Formula  Symmetry  System  Method  Distance from the O atom to its nearest neighbour, S (charge +2) [Å]  Distance from the O atom to its nearest neighbour, S (charge +1) [Å]  Distance from the O atom to its nearest neighbour, S (charge 0) [Å]  Distance from the O atom to its nearest neighbour, Zn (charge -2) [Å]
ordered ZnSe0.25S0.75  P-43m, #215  O interstitial (O_i), ordered phase of the alloy  DD-RSH-CAM  1.56  1.54  1.63  1.96